Computed values

HISS predicts that Ta2Hf5 (space group I4/mmm) has a density of states within about 0.2 eV of the Fermi level of 0.962 states/eV per atom.